Simulation summary

## GdFe2Sb2 [I4/mmm], (101) surface, 7.5 Å film
DFT-PBE results
mean density of states in a window of roughly ±0.2 eV centred on EF: 0.774 states/eV per atom
spin polarisation in the vicinity of the Fermi level: -33.12 %
largest single-site spin moment (m_max): 6.769 μ_B

## NbCo2 [No. 227]
DFT-PBEsol results
mean density of states in a window of roughly ±0.4 eV centred on EF: 1.509 states/eV per atom